DFT results

## MoZn2 (Cmcm)
r2SCAN results
ΔEf: 0.1 eV per atom

## BaBiPbSn (Pmmm, #47)
r²SCAN+rVV10 results
ΔEf: -0.5 eV per atom

## Br₃LiRa (R3̄c, #167)
r²SCAN+rVV10 results
ΔEf: -2.2 eV per atom

## BaTaNbO6 (Pc)
r²SCANh results
ΔEf: -3.2 eV per atom

## CaP₂Rh₂ (I4/mmm, #139)
r2SCAN results
ΔEf: -1.1 eV per atom

## KP2N3F2 (Pmn21)
r2SCAN results
ΔEf: -1.5 eV per atom

## BiClO₂Sr (Cmcm, #63)
HSE06 results
ΔEf: -2.0 eV per atom

## Au₁₁K₃Pd₄ (P6/mmm, #191)
r2SCAN results
ΔEf: -0.2 eV per atom

## CsF₅Po (P4mm, #99)
PBEsol results
ΔEf: -2.4 eV per atom

## Ba₁₃K₂S₁₄ (I4/m, #87)
r2SCAN results
ΔEf: -2.3 eV per atom

## BaI₆Pb₂ (P3̄1m, #162)
r²SCAN+rVV10 results
ΔEf: -1.1 eV per atom

## ordered K₀.₅Na₀.₅AgCl₂ (P4/mmm, #123)
r2SCAN results
ΔEf: -1.3 eV per atom

## CuO₃Pd₃ (Pm3̄m, #221)
r2SCAN results
ΔEf: -0.2 eV per atom

## CuSiSe2Cl (Pmn21)
r²SCAN+D4 results
ΔEf: -0.6 eV per atom

## SrSiS2 (P21/m)
r2SCAN results
ΔEf: -1.5 eV per atom

## Ac₂Hg₄In₄Pt (P4/mmm, #123)
r2SCAN results
ΔEf: -0.5 eV per atom

## NiPt₂Ta (I4/mmm, #139)
r²SCAN+rVV10 results
ΔEf: -0.7 eV per atom

## LiSbSi2O6 (C2/c)
r2SCAN results
ΔEf: -2.5 eV per atom

## BrOV (P4/mmm, #123)
r²SCAN+rVV10 results
ΔEf: -1.6 eV per atom

## AlBr₆Li₃ (R3, #146)
r²SCAN+rVV10 results
ΔEf: -1.5 eV per atom

## Cd₂MgY (Fm3̄m, #225)
PBEsol results
ΔEf: -0.4 eV per atom

## N₃SZr₄ (P6₃/mmc, #194)
r2SCAN results
ΔEf: -1.9 eV per atom

## LaAlSiH (P3m1)
r2SCAN results
ΔEf: -0.6 eV per atom

## LiCu3S8 (C2/m)
r2SCAN results
ΔEf: -0.3 eV per atom

## Ir3Sn7 (Im-3m)
r2SCAN results
ΔEf: -0.2 eV per atom

## I₄NbZr (Cm, #8)
PBE+D3 results
ΔEf: -0.7 eV per atom

## rock-salt CTh
vdW-DF3-opt2 results
ΔEf: -0.4 eV per atom
lab value: formation enthalpy -29.6 kcal/mol, or -0.642 eV/atom (298.15 K, combustion calorimetry)

## PbSSeSn (P4/nmm, #129)
rev-vdW-DF2 results
ΔEf: -0.5 eV per atom

## AgSb₅Te₄ (R3̄m, #166)
r²SCAN+rVV10 results
ΔEf: 0.0 eV per atom

## Li2Be2SiTe5 (C2)
r2SCAN results
ΔEf: -0.5 eV per atom

## F₁₁Hf₃ (P1, #1)
r2SCAN results
ΔEf: -3.9 eV per atom

## F₃H₃K₂Si (R3m, #160)
r²SCAN+rVV10 results
ΔEf: -1.9 eV per atom